compound, space group, system, theory, remark, result
monoclinic hafnium oxide, -, "sulfur-carbon pair (S(O)–C(O)), charge -1, spin 1/2, on the O site with 4 Hf at a mean 2.20 Å and the O site with 3 Hf at a mean 2.08 Å, about C1 symmetry, nucleus: S with 4 Hf at 2.37 to 3.02 Å, 1 C at 2.39 Å and 1 O at 2.70 Å, part of the defect, 2.39 Å from the atom with the most spin", r2SCAN on HSE06 geometries, "this charge is never the stable one; the sign means little, as η is near 1", C_Q(³³S) 11.8 MHz
diamond cubic silicon, -, "sulfur-gallium pair (S(Si)–Ga(Si)), charge 0, spin 1/2, about C3v symmetry, nucleus: S with 3 Si at 2.39 to 2.40 Å and 1 Ga at 2.59 Å, part of the defect, 2.39 Å from the atom with the most spin", HSE06, probably depends on the cell's size, C_Q(³³S) 13.6 MHz; asymmetry of the EFG tensor 0.00; Voronoi spin population of the atom 0.045 electrons; integrated s spin density inside the atomic PAW sphere 0.043 electrons; local p-channel spin population (PAW-sphere projection) -0.009 electrons; atomic d spin population ρ_d (PAW sphere) 0.002 electrons
α-quartz SiO2, P3221, "S on O's site next to interstitial Cu, charge 0, spin 1/2, about C1 symmetry, nucleus: S with 2 Si at 2.04 to 2.42 Å and 1 Cu at 2.22 Å, part of the defect, 2.22 Å from the atom with the most spin", PBEsol on HSE06 geometries, this charge is never the stable one, C_Q(³³S) 14.8 MHz; Voronoi spin population of the atom 0.225 electrons
wurtzite AlN, P63mc, "S on N's site next to Zr on Al's site, charge 0, spin 1, about C3v symmetry, nucleus: S with 3 Al at 2.19 Å and 1 Zr at 2.43 Å, part of the defect, 2.43 Å from the atom with the most spin", r2SCAN on HSE06 geometries, -, C_Q(³³S) 3.54 MHz; Voronoi spin population of the atom 0.144 electrons